Formula & Space group & System & Functional & Remark & Valence band maximum below the vacuum level [eV] \\
\hline
ZnSiAsP(20-1) & Cc & SiAs-terminated, with ZnP beneath, from the bulk band edges & DFT-r2SCAN & - & 5.42 \\
RbUO3Cl & P21/m & (001) surface, ending in Cl over RbO, from the bulk band edges & DFT-r2SCAN & - & 7.10 \\
Cu$_2$AuPS$_4$(001) & I-42m & terminated by half a plane of Cu, with 2 S beneath, from the bulk band edges & DFT-HSE06 & - & 5.22 \\
Ba$_2$Cu$_2$HfSe$_5$(010) & C2/m & Ba$_2$Cu$_2$HfSe$_5$-terminated, with Ba$_2$Cu$_2$HfSe$_5$ beneath, from the bulk band edges & DFT-HSE06 & - & 4.28 \\
CuMg$_2$GaS$_4$(001) & I-42m & terminated by half a plane of CuGa, with 2 S beneath, from the bulk band edges & DFT-HSE06 & - & 6.33 \\
PbIn2S4 & Pnma & (100) surface, ending in Pb over S, from the bulk band edges & DFT-r2SCAN & - & 5.43 \\
SrRuTaO$_6$(10-11) & P312 & O-terminated, with O and Ru beneath, from the bulk band edges & DFT-r2SCAN & - & 6.73 \\
Ba$_4$WN$_4$Cl$_2$(100) & P2$_1$/m & terminated by half a plane of Ba, with N beneath, from the bulk band edges & DFT-HSE06 & - & 3.29 \\
AgCd2GaS4 & I-42m & (101) surface, ending in half a plane of Ag over S, from the bulk band edges & DFT-HSE06 & - & 6.45 \\
Hf2N2S & Immm & (101) surface, ending in Hf over N, from the bulk band edges & DFT-r2SCAN & - & 4.07 \\
Ba3CaSb2O9 & C2/c & (100) surface, ending in 2 O over O, from the bulk band edges & DFT-r2SCAN & - & 6.43 \\
Ca$_2$HfS$_4$(010) & Cmmm & terminated by half a plane of HfS$_2$, with S beneath, from the bulk band edges & DFT-r2SCAN & - & 6.33 \\
alpha-ZnMoO$_4$(001) & - & terminated by 3 O, with Zn beneath, from the bulk band edges & DFT-HSE06 & - & 8.87 \\
YI$_3$(10-11) & R-3 & I-terminated, with I and Y beneath, from the bulk band edges & DFT-HSE06 & - & 7.49 \\
Ba2BiIrO6 & P-1 & (100) surface, ending in half a plane of Bi over O, from the bulk band edges & DFT-HSE06 & - & 3.71 \\
Nd(HCO$_2$)$_3$(11-20) & R3m & O-terminated, with H, C and O beneath, from the bulk band edges & DFT-r2SCAN & 4f levels left out & 6.94 \\
Ba2MnTaO6 & I4/mmm & (110) surface, ending in Ba2O2 over MnTaO4, from the bulk band edges & r2SCAN+U & - & 2.66 \\
Nd$_3$ReO$_7$(110) & Cmcm & O-terminated, with O and Nd beneath, from the bulk band edges & DFT-HSE06 & 4f levels left out & 3.23 \\
Ba$_2$MnScS$_5$(010) & Cmc2$_1$ & S-terminated, with S and Mn beneath, from the bulk band edges & r2SCAN+rVV10 & - & 5.33 \\
ReOF4 & C2/c & (100) surface, ending in 2 F over OF, from the bulk band edges & r2SCAN+rVV10 & - & 7.13 \\
Zn$_4$(P$_2$S$_6$)$_3$(001) & C2/m & terminated by 3 S, with 2 S beneath, from the bulk band edges & r2SCAN+rVV10 & - & 6.28 \\
BiScO$_4$(100) & Cmmm & O-terminated, with BiScO$_2$ beneath, from the bulk band edges & DFT-HSE06 & - & 8.71 \\
Rb$_2$C$_6$O$_4$Br$_2$·2H$_2$O(011) & P2$_1$/c & H-terminated, with Rb beneath, from the bulk band edges & r2SCAN+rVV10 & - & 4.51 \\
tetragonal Sr$_2$MgMoO$_6$(001) & - & Sr$_2$O$_2$-terminated, with MgMoO$_4$ beneath, from the bulk band edges & DFT-r2SCAN & - & 4.69 \\